First-principles data

Task: estimate the r2SCAN+D3(BJ) result for rhombohedral Bi<sub>3</sub>AsSe<sub>6</sub> [R3m] ((0001) in-plane biaxial strain of +2%).
Answer: energy relative to the unstrained cell 6.174 meV/atom and mean in-plane stress, positive in tension 1.769 GPa